DFT results

Task: estimate the rVV10 result for a neutral Cu interstitial in Hf2TiTe6 (R-3) (36-atom cell, from the pure elements).
Answer: defect formation energy 0.52 eV